Calculated properties

## NbAl₂ (I4/mmm)
r2SCAN results
average DOS within approximately ±0.2 eV of the Fermi level: 0.609 states/eV per atom
avg. Fermi velocity vF: 5.234 10⁵ m/s

## WMo (Cmme), -0.75% equibiaxial strain in (001)
PBEsol results
average DOS within approximately ±0.2 eV of the Fermi level: 0.544 states/eV per atom
avg. Fermi velocity vF: 7.480 10⁵ m/s
energy difference ΔE with respect to the unstrained lattice: 3.121 meV/atom
average of the two in-plane principal stresses (tension taken as positive): -3.970 GPa

## BaCaNb2O6 (P4/mmm)
MACE-MPA-0 (machine-learned potential) results
bulk elastic modulus: 170 GPa

## Pb₄SSe₃ (Pmm2)
vdW-DF-C09 results
remark: doubtful
hole effective mass (harmonic mean over directions): 0.116 m0
Voigt–Reuss–Hill shear modulus: 30.91 GPa
E_Hill: 78.75 GPa
νH: 0.274

## Ga₂AlAs₃ (I-4m2), uniaxial [110] strain of +3%
GW (G0W0@PBE) results
calculated band gap Eg: 1.2 eV

## Pt₁₀PbSnSi₂ (Pmmm), +5.4% shear deformation between [100] and [010]
PBEsol results
mean nearest-neighbor separation: 2.518 angstrom
min. Pb–1NN distance: 2.821 angstrom
longest center-to-vertex distance in the Pb coordination polyhedron: 2.977 angstrom

## Re2AgIn (P4/mmm)
r2SCAN results
average DOS within approximately ±0.2 eV of the Fermi level: 1.011 states/eV per atom
avg. Fermi velocity vF: 4.223 10⁵ m/s

## GeC (germanium carbide) (P6₃/mmc)
GFN1-xTB (tight binding) results
calculated band gap Eg: 0.0 eV

## Mg₃GeO₄ (Cm)
SevenNet-0 (machine-learned potential) results
remark: doubtful: it includes the strain energy of another functional's geometry
formation energy per atom: -2.2 eV per atom

## CdMnO2 (C2/m)
WC results
remark: doubtful: it includes the strain energy of another functional's geometry
formation energy per atom: -1.1 eV per atom

## Ni₂GeSi (P2₁/m), +2.4% equibiaxial strain in (001)
MACE-MPA-0 (machine-learned potential) results
cell volume per atom: 13 Å³/atom

## rock-salt sodium bromide (Fm-3m)
HSE03 results
calculated band gap Eg: 5.2 eV
measured: band gap = 7.5 eV (NaCl structure)